Computed values

LaPdGe in Pmmn, (021) surface; r2SCAN; surface energy γ: 0.9 J/m2